PtNiTi6 (Pm-3), 1/1 SL by r2SCAN => volume 15.4 Å³ per atom
Au3Cu3Pt2 (P2/c), 2/2 SL by PBEsol => volume 14.5 Å³ per atom